DFT results

MGGAC gives the (010) surface of Ta-W-Mo compound Ta<sub>2</sub>W<sub>4</sub>Mo [Cm] (11.2 Å thin film) an electronic density of states near the Fermi level (within about 0.2 eV) of 0.549 states/eV per atom.

r2SCAN predicts that the (001) surface of Hf-Ti-In compound Hf<sub>3</sub>TiIn [Cmcm] (6.5 Å thin film) has a work function Φ of 3.9 eV.

AM05 gives neutral antisite Sb on the P sublattice (Sb<sub>P</sub>) (site 2 of 3) in AlInPSb [Pmm2] (relative to the pure elements, supercell of 24 atoms) (remark: doubtful: it includes the strain energy of another functional's geometry) an energy of formation of 0.6 eV.

PBEsol predicts that Ba<sub>2</sub>Pb<sub>6</sub>S<sub>3</sub>Se<sub>5</sub> [I4/mmm] has a cell volume per atom of 29 Å^3/atom.

r2SCAN+SOC gives a Mg-for-In substitution (Mg<sub>In</sub>) in indium tin antimonide InSnSb<sub>2</sub> [R-3m] (1-in-7 replacement) an electronic density of states near the Fermi level (within about 0.4 eV) of 0.500 states/eV per atom.

HSE06 gives an Ag-for-Pd substitution (Ag<sub>Pd</sub>) in Nb-Pd compound Nb<sub>2</sub>Pd [P4/nmm] (1-in-8 replacement) (remark: doubtful: it includes the strain energy of another functional's geometry) a substitutional energy of 1.3 eV.

PBEsol predicts that the Ti-Fe-Ni compound Ti<sub>4</sub>FeNi [Cmmm] has a bulk modulus B<sub>0</sub> of 160 GPa.

LDA gives a Mg-for-Zn substitution (Mg<sub>Zn</sub>) (site 1 of 6) in silver zinc indium sulfide AgZn<sub>3</sub>InS<sub>5</sub> [P1] (1-in-12 replacement) (remark: doubtful: it includes the strain energy of another functional's geometry) a substitutional energy of -1.3 eV.

HSE06+D3 predicts that Ti2ZrS3Se3 [R3] has a density ρ of 4.360 g/cc, an average nearest-neighbour interatomic distance of 2.475 Å, an a-axis length of 6.146 Å, a unit-cell parameter c of 18.17 Å and a mean interatomic distance between titanium and its 6 nearest neighbouring atoms of 2.487 Å.

r2SCAN gives the (100) surface of Ta-Pd-Au compound TaPd<sub>2</sub>Au<sub>6</sub> [C2/m] (11.7 Å thin film) a work function Φ of 4.6 eV.

HSE06 gives Mg<sub>3</sub>SSnTe<sub>3</sub> [Cm] a calculated bandgap energy of 0.5 eV.

PBEsol gives a neutral Pt monovacancy (V<sub>Pt</sub>) (next to 4 In and 8 Pt) in W-Pt-In compound WPt<sub>6</sub>In [P4/mmm] (relative to the pure elements, supercell of 32 atoms) an energy of formation of 0.8 eV.

r2SCAN gives the rubidium thallium iodide RbTlI<sub>2</sub> [R-3m] a calculated E<sub>g</sub>^dir of 3.511 eV.

HSE06 gives the (110) surface of Hf-Ti-Ta-Pd compound HfTiTaPd [P4mm] (11.4 Å thin film) a work function Φ of 4.1 eV.

LDA predicts that a 2D sheet of copper molybdenum selenide Cu<sub>2</sub>MoSe<sub>4</sub> [P-42m] (1-layer) has a conduction band minimum below the vacuum level of 4.5 eV.

AM05 predicts that Hf substituting for Zr in Zr2SbP [P63/mmc] (1 in 16) has an electronic density of states near the Fermi level (within about 0.4 eV) of 0.310 states/eV per atom.

r2SCAN+SOC gives a neutral C monovacancy (V<sub>C</sub>) (site 3 of 8) in C<sub>2</sub>HfSi [P3m1] (relative to the pure elements, supercell of 48 atoms) (remark: doubtful: it includes the strain energy of another functional's geometry) an energy of formation of 3.5 eV.

HSEsol gives the (100) surface of Ti-Ni-Al compound Ti<sub>2</sub>NiAl [I4/mmm] (4.1 Å thin film) (remark: doubtful: it includes the strain energy of another functional's geometry) a surface energy γ of 2.0 J/m^2.

PET-OMAD-S (machine-learned potential) predicts that a neutral Si monovacancy (V<sub>Si</sub>) (next to 5 Mo, 1 Si and 3 Zr) in zirconium molybdenum silicide Zr<sub>2</sub>Mo<sub>3</sub>Si<sub>4</sub> [P2<sub>1</sub>/c] (relative to the pure elements, supercell of 36 atoms) has an energy of formation of 2.6 eV.

HSE06 predicts that a neutral Sb interstitial in Sr2Sb2O2S3 [C2/m] (27-atom cell) has a maximum host-atom displacement Δr<sub>max</sub> of 0.956 Å.

PBEsol gives the (100) surface of Ti-Rh-Sn compound TiRh<sub>2</sub>Sn [I4/mmm] (8.2 Å thin film) a surface energy γ of 2.1 J/m^2.

rev-vdW-DF2 gives Ba substituting for Sr in SrBi2O4 [C2/m] (1 in 4) a calculated max. energy gap near E<sub>F</sub> of 2.671 eV and a calculated gap between the highest occupied and lowest unoccupied levels of 2.671 eV.

r2SCAN gives Hg substituting for In (site 1 of 3) in In6GaSb7 [C2/m] (1 in 18) an electronic density of states near the Fermi level (within about 0.4 eV) of 0.545 states/eV per atom.

mBEEF gives the (100) surface of Sr-Pd-Al compound SrPdAl<sub>3</sub> [I4mm] (6.5 Å thin film) a work function Φ of 3.6 eV.

HSE06 predicts that the (11-20) surface of LaAuSn [P63mc] (9.5 Å film) has a calculated bandgap energy of 0.0 eV.

PBEsol gives a Pt-for-Pd substitution (Pt<sub>Pd</sub>) (next to 8 Ag and 4 Pd) in Pd-Ag compound Pd<sub>4</sub>Ag<sub>5</sub> [C2/m] (1-in-16 replacement) an electronic density of states near the Fermi level (within about 0.4 eV) of 0.522 states/eV per atom.

HSE06 gives Be<sub>2</sub>Cu<sub>4</sub>GeS<sub>8</sub>Sn [C2] a calculated bandgap energy of 2.0 eV.

PET-MAD-S 1.6 (machine-learned potential) gives the (100) surface of zirconium titanium germanide ZrTi<sub>3</sub>Ge<sub>2</sub> [I4mm] (5.6 Å thin film) a surface energy γ of 2.1 J/m^2.

GFN1-xTB (tight binding) gives C<sub>6</sub>Ge<sub>3</sub>Si [Cm] a cell volume per atom of 11 Å^3/atom.

HSE06 gives the molybdenum manganese boride MoMn<sub>2</sub>B<sub>4</sub> [Immm] (remark: doubtful: it includes the strain energy of another functional's geometry) a ΔH<sub>f</sub> of -0.2 eV per atom.

HISS predicts that CaPt7Sb2P2 [I4/mmm] has an electronic density of states near the Fermi level (within about 0.4 eV) of 0.290 states/eV per atom.

HSE06 gives a Hf-for-Y substitution (Hf<sub>Y</sub>) (10-fold site) in Y-Pd compound Y<sub>3</sub>Pd<sub>2</sub> [R-3] (1-in-18 replacement) a substitutional energy of 0.8 eV.